{"compound": "MnP2S6", "space_group": "C2", "method": "HSE", "calculated VBM–CBM gap [eV]": 1.14}
{"compound": "Li2PtS2 (lithium platinum sulfide)", "space_group": "Immm, orthorhombic", "method": "HSE", "calculated VBM–CBM gap [eV]": 1.66}
{"compound": "MgZrHg2 intermetallic", "space_group": "P4/mmm, tetragonal", "method": "r²SCAN", "calculated VBM–CBM gap [eV]": 0.00}
{"compound": "AsKO8P2", "space_group": "R-3, rhombohedral", "method": "HSE", "calculated VBM–CBM gap [eV]": 5.50}
{"compound": "MnAu6 intermetallic", "space_group": "P4/mmm, tetragonal", "method": "r²SCAN", "calculated VBM–CBM gap [eV]": 0.00}
{"compound": "Fe2RuI8 (iron ruthenium iodide)", "space_group": "C2/m, monoclinic", "method": "HSE", "calculated VBM–CBM gap [eV]": 1.42}
{"compound": "Cs2Mn3InF12", "space_group": "R-3m", "method": "HSE", "calculated VBM–CBM gap [eV]": 0.00}
{"compound": "CsV3F9", "space_group": "P6/mmm", "method": "HSE", "calculated VBM–CBM gap [eV]": 0.00}
{"compound": "Na2DyTmTe4 (sodium dysprosium thulium telluride)", "space_group": "P2/m, monoclinic", "method": "HSE", "remark": "4f levels left out", "calculated VBM–CBM gap [eV]": 1.79}
{"compound": "VTeS2", "space_group": "P2/m", "method": "HSE", "calculated VBM–CBM gap [eV]": 0.00}
{"compound": "FeO11P4", "space_group": "P-1, triclinic", "method": "HSE", "calculated VBM–CBM gap [eV]": 3.96}
{"compound": "C16H12O5", "space_group": "P-1", "method": "HSE", "calculated VBM–CBM gap [eV]": 2.37}